Relaxed structures from a DFT study of the aqueous cleavage of the Si-C bond of Si(OH)3-CH3 (a cluster model of a low-k organosilicate) by HF2⁻; 4 further explicit waters

They can include metastable forms and fragments. Learned potentials proposed many of the starting structures.

The reactants' complex (1 C, 2 F, 15 H, 7 O and 1 Si atoms, charge -1, singlet), relaxed in B3LYP-D4 in a continuum of water:
26
pbc="F F F"
O 1.424 -0.031 -0.378
Si 0.938 1.528 -0.65
O -0.298 1.526 -1.739
O 0.493 2.191 0.79
C 2.311 2.557 -1.327
F -1.083 0.777 2.409
F -2.875 -0.126 1.296
O -2.274 -0.306 -1.296
O 0.936 -1.023 2.196
O -0.243 -3.256 1.139
O -0.085 -2.029 -1.345
H 0.907 -0.773 -0.805
H -1.056 0.906 -1.601
H -0.112 1.686 1.386
H 2.641 2.174 -2.305
H 3.175 2.547 -0.644
H 1.99 3.603 -1.456
H 0.19 -0.42 2.413
H -3.077 -0.318 -1.837
H -2.573 -0.248 -0.356
H -2.033 0.301 1.827
H 1.251 -0.67 1.334
H 0.198 -2.497 1.603
H 0.353 -4.009 1.264
H -0.165 -2.556 -0.514
H -0.933 -1.536 -1.407

The products' complex (1 C, 2 F, 15 H, 7 O and 1 Si atoms, charge -1, singlet), relaxed in B3LYP-D4 in a continuum of water:
26
pbc="F F F"
O -0.482 2.399 0.195
Si -1.586 1.592 -0.675
O -1.951 0.134 -0.072
O -1.185 1.519 -2.244
C 2.281 0.087 0.03
F -2.941 2.479 -0.688
F -1.106 -0.701 2.12
O -0.797 -2.13 -1.307
O 0.076 1.527 2.646
O 0.508 -0.421 -2.976
O 0.31 -2.692 1.187
H -0.279 2.126 1.136
H -1.628 -0.181 0.847
H -0.518 0.836 -2.534
H 2.691 0.385 1.005
H 2.763 -0.843 -0.304
H 1.2 -0.076 0.122
H 2.468 0.883 -0.706
H -1.339 -1.384 -0.97
H -0.315 -2.425 -0.498
H -0.416 1.989 3.341
H -0.367 0.635 2.552
H 1.406 -0.243 -2.656
H 0.155 -1.131 -2.379
H -0.19 -1.931 1.594
H 1.242 -2.433 1.236

An intermediate (1 C, 2 F, 15 H, 7 O and 1 Si atoms, charge -1, singlet), relaxed in B3LYP-D4 in a continuum of water:
26
pbc="F F F"
O -1.28 -0.339 0.456
Si 0.045 -1.547 0.408
O -0.329 -1.748 -1.238
O 1.166 -0.344 0.865
C -0.691 -2.645 1.739
F 1.404 -2.664 0.175
F -0.155 3.306 -0.223
O 0.419 2.063 2.121
O 1.816 1.649 -1.074
O -1.583 1.591 -1.112
O 0.035 0.471 -2.868
H -1.081 1.258 -1.918
H 0.229 -2.426 -1.645
H 1.652 0.94 -0.415
H -1.307 -3.426 1.258
H -1.349 -2.095 2.429
H 0.085 -3.159 2.325
H 0.19 2.582 1.317
H 0.699 1.196 1.756
H -1.448 -0.004 1.348
H 1.187 2.356 -0.799
H 0.789 0.893 -2.391
H -1.476 0.787 -0.435
H -0.98 2.391 -0.716
H 2.051 -0.705 1.022
H -0.088 -0.38 -2.384

An intermediate (1 C, 2 F, 15 H, 7 O and 1 Si atoms, charge -1, singlet), relaxed in B3LYP-D4 in a continuum of water:
26
pbc="F F F"
O 0.733 -1.205 -1.021
Si 0.842 0.421 -1.51
O -0.453 0.806 -0.303
O -0.169 0.96 -2.751
C 2.055 1.595 -0.695
F 2.045 -0.075 -2.715
F -1.375 3.011 -0.254
O 0.704 -1.918 1.628
O -1.899 -2.707 1.66
O -2.616 -0.894 -0.269
O 0.299 0.756 2.327
H 1.321 -1.78 -1.533
H -1.226 0.189 -0.315
H 0.236 0.861 -3.624
H 2.68 1.028 0.016
H 1.557 2.395 -0.128
H 2.735 2.054 -1.43
H -0.965 2.051 -0.29
H 0.653 -1.026 2.039
H 0.749 -1.707 0.662
H -0.938 -2.454 1.722
H -2.269 -2.509 2.533
H -3.418 -0.427 0.011
H -2.432 -1.547 0.454
H 1.106 1.285 2.413
H 0.044 0.837 1.372
